Calculated properties

According to r²SCAN with HSE06 band edges, Li on Sr's site in SrCa5O6 (C2/m) has an unpaired electron number in the q = +2 state of 1, an unpaired electron number in the q = +1 state of 0.00, an unpaired electron number in the q = 0 state of 1 and an unpaired electron number in the q = -1 state of 0.00.
At the r²SCAN with HSE06 band edges level, O vacancy in KNa2P3O9 (P-1) (site 2i at 0.26 0.58 0.87) (remark: further charges may be stable; From another starting structure this defect rearranged the whole cell, so a lower form exists, its energies are upper limits, and its levels may be wrong) shows an unpaired electron number in the q = +2 state of 0.00, an unpaired electron number in the q = +1 state of 1 and an unpaired electron number in the q = 0 state of 0.00.
According to r²SCAN with HSE06 band edges, Sb incorporated on the Sn sublattice in chalcopyrite zinc tin diphosphide (I-42d, tetragonal) has an unpaired electron number in the q = +1 state of 0.00, an unpaired electron number in the q = 0 state of 1 and an unpaired electron number in the q = -1 state of 0.00.
According to r²SCAN with HSE06 band edges, a Nb vacancy in HfNb3O6 (R-3, rhombohedral) (remark: further charges may be stable) has an unpaired electron number in the q = +1 state of 0.00, an unpaired electron number in the q = 0 state of 1, an unpaired electron number in the q = -1 state of 2, an unpaired electron number in the q = -2 state of 1 and an unpaired electron number in the q = -3 state of 0.00.
According to r²SCAN+rVV10 with HSE06 band edges, W incorporated on the In sublattice in zinc blende indium monophosphide has an unpaired electron number in the q = +2 state of 1 and an unpaired electron number in the q = +1 state of 2.
At the r²SCAN with HSE06 band edges level, N incorporated on the O sublattice in R-diniobium pentoxide (atomic position 4i: 0.15, 0, 0.51) (remark: further charges may be stable) shows an unpaired electron number in the q = +3 state of 0.00, an unpaired electron number in the q = +2 state of 1 and an unpaired electron number in the q = -1 state of 0.00.
According to r²SCAN+rVV10 with HSE06 band edges, Sn incorporated on the In sublattice in In2Se2S (I41md, tetragonal) has an unpaired electron number in the q = +1 state of 0.00, an unpaired electron number in the q = 0 state of 1 and an unpaired electron number in the q = -1 state of 0.00.
At the r²SCAN with HSE06 band edges level, N on O's site in MgHf2O5 (Cmcm) (site 8f at 0 0.31 0.07) (remark: further charges may be stable) shows an unpaired electron number in the q = +3 state of 0.00, an unpaired electron number in the q = +2 state of 1, an unpaired electron number in the q = 0 state of 1 and an unpaired electron number in the q = -1 state of 0.00.
According to r²SCAN+rVV10 with HSE06 band edges, Y on Sr's site in rock-salt SrSe (Fm-3m) (remark: further charges may be stable) has an unpaired electron number in the q = +1 state of 0.00 and an unpaired electron number in the q = 0 state of 1.
At the r²SCAN with HSE06 band edges level, C incorporated on the O sublattice in BeSeO3·H2O (P212121, orthorhombic) (at (0.21, 0.83, 0.88), Wyckoff 4a) shows an unpaired electron number in the q = +4 state of 0.00, an unpaired electron number in the q = +3 state of 1, an unpaired electron number in the q = +2 state of 0.00, an unpaired electron number in the q = +1 state of 1, an unpaired electron number in the q = 0 state of 0.00 and an unpaired electron number in the q = -1 state of 1.
According to r²SCAN with HSE06 band edges, interstitial H in Ti3Sn7O20 (Cmmm) (remark: further charges may be stable) has an unpaired electron number in the q = +1 state of 0.00 and an unpaired electron number in the q = 0 state of 1.
According to r²SCAN with HSE06 band edges, N incorporated on the O sublattice in ZnInAlO4 (Cmcm, orthorhombic) (at (x, y, z) = (0.24, 0.51, 0.25), Wyckoff 8g) has an unpaired electron number in the q = 0 state of 1 and an unpaired electron number in the q = -1 state of 0.00.
According to r²SCAN with HSE06 band edges, a Ga vacancy in ZnGa2SiAs4 (I-42m, tetragonal) (remark: further charges may be stable) has an unpaired electron number in the q = +2 state of 1, an unpaired electron number in the q = +1 state of 0.00, an unpaired electron number in the q = -2 state of 1 and an unpaired electron number in the q = -3 state of 0.00.
At the r²SCAN with HSE06 band edges level, a Li vacancy in Cs3LiTi7O16 (P1, triclinic) (remark: further charges may be stable) shows an unpaired electron number in the q = +3 state of 0.00, an unpaired electron number in the q = 0 state of 1 and an unpaired electron number in the q = -1 state of 0.00.
At the r²SCAN+rVV10 with HSE06 band edges level, P vacancy in BaCaMgAsP (Cmc21) (remark: further charges may be stable) shows an unpaired electron number in the q = +2 state of 1 and an unpaired electron number in the q = +1 state of 0.00.
According to r²SCAN with HSE06 band edges, interstitial Li in alpha-cristobalite GeO2 (P41212) (remark: further charges may be stable) has an unpaired electron number in the q = +1 state of 0.00 and an unpaired electron number in the q = 0 state of 1.
At the r²SCAN with HSE06 band edges level, Ba on the Ca site in Ba3Ca2Si2N6 (C2/c, monoclinic) shows an unpaired electron number in the q = +1 state of 1, an unpaired electron number in the q = 0 state of 0.00 and an unpaired electron number in the q = -1 state of 1.
According to r²SCAN+rVV10 with HSE06 band edges, an O vacancy in CH10AlFN2O6P2 (Cmcm, orthorhombic) (16h site at (0.08, 0.16, 0.57)) (remark: further charges may be stable) has an unpaired electron number in the q = +2 state of 0.00, an unpaired electron number in the q = +1 state of 1 and an unpaired electron number in the q = 0 state of 0.00.
At the r²SCAN+rVV10 with HSE06 band edges level, K on the La site in KLaTe2 (R-3m, rhombohedral) (remark: further charges may be stable) shows an unpaired electron number in the q = -1 state of 1 and an unpaired electron number in the q = -2 state of 0.00.
At the r²SCAN with HSE06 band edges level, Se incorporated on the P sublattice in Cu4SiP8 (I41/a, tetragonal) (crystallographic site 16f, atomic coordinates (0.09, 0.14, 0.37)) shows an unpaired electron number in the q = +1 state of 0.00, an unpaired electron number in the q = 0 state of 1 and an unpaired electron number in the q = -1 state of 0.00.
At the r²SCAN+rVV10 with HSE06 band edges level, interstitial P in In8As7P (F-43m) shows an unpaired electron number in the q = +1 state of 0.00 and an unpaired electron number in the q = 0 state of 1.
According to r²SCAN with HSE06 band edges, an O vacancy in Bi3TaO7 (P-1, triclinic) (atomic position 2i: 0.47, 0.38, 0.69) has an unpaired electron number in the q = +2 state of 0.00, an unpaired electron number in the q = 0 state of 0.00, an unpaired electron number in the q = -1 state of 1 and an unpaired electron number in the q = -2 state of 0.00.
According to r²SCAN with HSE06 band edges, a P vacancy in LaSi2P6 (Cmc21, orthorhombic) (at (0, 0.08, 0.72), Wyckoff 4a) has an unpaired electron number in the q = +1 state of 0.00, an unpaired electron number in the q = -1 state of 0.00, an unpaired electron number in the q = -2 state of 1 and an unpaired electron number in the q = -3 state of 0.00.
At the r²SCAN with HSE06 band edges level, Li incorporated on the Sr sublattice in SrAl2Sb2O7 (R32, rhombohedral) (remark: further charges may be stable) shows an unpaired electron number in the q = 0 state of 1 and an unpaired electron number in the q = -1 state of 0.00.
According to r²SCAN with HSE06 band edges, a native O interstitial in corundum-type gallium sesquioxide has an unpaired electron number in the q = +2 state of 2, an unpaired electron number in the q = +1 state of 1, an unpaired electron number in the q = 0 state of 0.00 and an unpaired electron number in the q = -2 state of 0.00.
At the r²SCAN with HSE06 band edges level, N incorporated on the S sublattice in Mg3ZnS4 (P-43m, cubic) shows an unpaired electron number in the q = +3 state of 0.00, an unpaired electron number in the q = +2 state of 1, an unpaired electron number in the q = +1 state of 0.00, an unpaired electron number in the q = 0 state of 1 and an unpaired electron number in the q = -1 state of 0.00.
According to r²SCAN with HSE06 band edges, Ni on Sc's site in Sc2O2S (P63/mmc) has an unpaired electron number in the q = 0 state of 1, an unpaired electron number in the q = -1 state of 2 and an unpaired electron number in the q = -2 state of 1.
At the r²SCAN with HSE06 band edges level, a N vacancy in Mg2GaPN4 (Pmn21, orthorhombic) (4b position, fractional coordinates 0.22, 0.81, 0.09) (remark: further charges may be stable) shows an unpaired electron number in the q = +3 state of 0.00, an unpaired electron number in the q = +2 state of 1, an unpaired electron number in the q = +1 state of 0.00, an unpaired electron number in the q = 0 state of 1 and an unpaired electron number in the q = -1 state of 0.00.
At the r²SCAN with HSE06 band edges level, K incorporated on the Ba sublattice in Ba2Sc2(B2O5)(BO3)2 (C2/c, monoclinic) (remark: further charges may be stable) shows an unpaired electron number in the q = 0 state of 1 and an unpaired electron number in the q = -1 state of 0.00.
According to r²SCAN with HSE06 band edges, interstitial Hf in Hf2N2S (P-3m1) (remark: further charges may be stable) has an unpaired electron number in the q = +4 state of 0.00, an unpaired electron number in the q = +3 state of 1, an unpaired electron number in the q = +2 state of 0.00 and an unpaired electron number in the q = 0 state of 0.00.
According to r²SCAN with HSE06 band edges, interstitial H in BaNiO2 (Cmcm) (remark: further charges may be stable) has an unpaired electron number in the q = +1 state of 0.00, an unpaired electron number in the q = 0 state of 1 and an unpaired electron number in the q = -1 state of 2.
At the r²SCAN with HSE06 band edges level, an Al vacancy in Cu2InAlSe4 (I-4, tetragonal) shows an unpaired electron number in the q = -1 state of 2 and an unpaired electron number in the q = -2 state of 1.